At the HSE06 level, oxygen vacancy near the a-SiO2/a-InGaZnO4 interface (model 2) (2.3 Å from interface 1 on the amorphous InGaZnO4 side) (remark: one site in one model; a metastable level; the glass itself may hold the carrier; includes a wider rearrangement of the stack; this method missed its lab check) shows a (+1/0) charge transition level above the VBM of amorphous InGaZnO4 of 2.01 eV.
According to HISS, an O vacancy with 2 neighboring O replaced by 2 N, near the a-Al2O3/a-InGaZnO4 interface (6.4 Å from interface 1 on the amorphous InGaZnO4 side) (remark: one site in one model; includes a wider rearrangement of the stack; an unsure charge correction; the same calculation in HSE06 missed its lab check) has a (+4/+3) charge transition level above the VBM of amorphous InGaZnO4 of 1.94 eV and a (+3/0) charge transition level above the VBM of amorphous InGaZnO4 of 2.50 eV.